Calculated properties

According to WC, In2PTe (P4/mmm, tetragonal) (remark: doubtful: it includes the strain energy of another functional's geometry) has a mixing energy relative to InTe and InP in the Fm-3m structure of 116.1 meV atom⁻¹.